adsorbate-free Pt (111) facet, surface Pt atom (bonded to 9 Pt; level with the surface's top heavy atom; one of 16 alike)
functional: RPBE ΔSCF on r2SCAN+rVV10 geometries
platinum 4f7/2 electron binding energy below the Fermi level after calibration against a single experimental peak: 70.70 eV
binding energy offset of the platinum 4f7/2 photoemission peak from the substrate's own peak: -0.36 eV